{"formula": "Ag(111) in contact with PbO(001) (litharge structure)", "xc": "r2SCAN+rVV10", "interface spacing [angstrom]": 2.86}